Simulation summary

compound; space group; system; theory; remark; ΔEf [eV]
Nb6VPt; I4/mmm; neutral Pt vacancy, 32-atom cell, from the pure elements; MACE-MPA-0 (machine-learned potential); -; 3.88
GaBNP; No. 156; neutral B on the Ga site (BGa), 36-atom supercell, referenced to the pure elements; GGA-PBEsol; -; 0.80
Mo3SnS6Se2; P3m1; neutral S vacancy (site 6 of 6), 36-atom cell, from the pure elements; r2SCAN+rVV10; -; 3.62
CaKAs; No. 129; neutral K-site vacancy (VK), 24-atom supercell, referenced to the pure elements; LDA; doubtful: it includes the strain energy of another functional's geometry; 2.29
BaO6Br2; No. 15; neutral Br-site vacancy (VBr), 36-atom supercell, referenced to the pure elements; vdW-DF-cx; doubtful: it includes the strain energy of another functional's geometry; 1.01
Ge2Sb4S3Te5; No. 8; neutral Te-site vacancy (VTe) (site 4 of 5), 42-atom supercell, referenced to the pure elements; SCAN+rVV10; doubtful: it includes the strain energy of another functional's geometry; 1.43
VSr3Si2O8; No. 164; neutral Sr-site vacancy (v_Sr) (6-fold site), 42-atom supercell, referenced to the pure elements; r2SCAN+D3(BJ); doubtful: it includes the strain energy of another functional's geometry; 4.58
Ag3Mg4; No. 148; neutral Mg-site vacancy (VMg) (next to 6 Ag and 8 Mg), Ag-rich limit, 28-atom supercell; PET-OMat-S (machine-learned potential); -; -0.04
Sn4Ge2S3Te3; Pm; neutral Sn-on-Te antisite (next to 6 Sn), 24-atom cell, from the pure elements; r²SCAN; -; 1.40
SnPb2S2Te; No. 156; neutral Sn on the Pb site (SnPb) (site 2 of 4), 36-atom supercell, referenced to the pure elements; HSE06; doubtful: the cells may differ in a second way, such as a distortion that only some of them made, so their differences needn't come from the stated change; 0.28
Rb2Li4SbBi; No. 25; neutral Rb interstitial (Rb_i), 32-atom supercell, referenced to the pure elements; GGA-PBEsol; doubtful; 1.25
SrClBr; No. 129; neutral Br on the Cl site (BrCl), 24-atom supercell, referenced to the pure elements; GGA-PBEsol; -; 0.46
Nb3Ba4O10; No. 139; neutral Ba-site vacancy (VBa) (12-fold site), 34-atom supercell, referenced to the pure elements; MACE-MPA-0 (machine-learned potential); -; 2.39
AuPt2Ba6; No. 162; neutral Pt-site vacancy (VPt), 27-atom supercell, referenced to the pure elements; PET-OMat-S (machine-learned potential); -; 1.80
BiSrAs; No. 63; neutral Bi-site vacancy (VBi), 30-atom supercell, referenced to the pure elements; r2SCAN+rVV10; doubtful: the cells may differ in a second way, such as a distortion that only some of them made, so their differences needn't come from the stated change; 0.77
Nb10Si7; P-31m; neutral Nb vacancy (site 2 of 3), 34-atom cell, Nb-rich; r2SCAN-L; doubtful: it includes the strain energy of another functional's geometry; 2.14
portlandite (CaH2O2); -; neutral O-site vacancy (VO), 45-atom supercell, referenced to the pure elements; HSE06; doubtful: it includes the strain energy of another functional's geometry; 4.10
Sc4GeTeSe2; No. 10; neutral Sc-site vacancy (VSc) (next to 2 Ge, 3 Se and 1 Te), 32-atom supercell, referenced to the pure elements; r²SCAN; -; 2.22
LiTiIrSi; F-43m; neutral Si vacancy, 64-atom cell, from the pure elements; vdW-DF2; doubtful: it includes the strain energy of another functional's geometry; 3.13
VTi2HfO8; No. 8; neutral O-site vacancy (v_O) (site 3 of 8), 36-atom supercell, referenced to the pure elements; GGA-PBEsol; -; 4.81
WSnCdO6; No. 102; neutral Cd-site vacancy (VCd), 36-atom supercell, referenced to the pure elements; r²SCAN; -; 5.63
SbSe2; -; neutral Se-site vacancy (VSe) in a sheet, Se-rich limit, 48-atom supercell; HSE06; doubtful: it includes the strain energy of another functional's geometry; -0.55
Ga2Cu2Ni2TiHf; No. 115; neutral Ti-site vacancy (VTi), 32-atom supercell, referenced to the pure elements; MACE-MPA-0 (machine-learned potential); -; 0.07
MoTaSSe3; No. 156; neutral Ta interstitial (Ta_i), 48-atom supercell, referenced to the pure elements; PET-OMAD-S (machine-learned potential); doubtful: it includes the strain energy of another functional's geometry; 0.44